| compound | space group | system | theory | result |
|---|---|---|---|---|
| cristobalite-like GeSe2 | #122 | C incorporated on the Se sublattice | DD-RSH-CAM | distance between C and its nearest neighbor Se in the +2 charge state 1.77 Å; magnitude of the C displacement from its lattice site for defect charge +2 1.22 Å; distance between C and its nearest neighbor Se in the +1 charge state 1.87 Å; magnitude of the C displacement from its lattice site for defect charge +1 1.08 Å |
| MgZn7Se8 | F-43m | interstitial C, an ordered alloy | r2SCAN | distance between C and its nearest neighbor Se in the +2 charge state 1.87 Å; distance between C and its nearest neighbor Se in the +1 charge state 1.76 Å; distance between C and its nearest neighbor Se in the 0 charge state 1.83 Å; distance between C and its nearest neighbor Se in the -1 charge state 1.89 Å |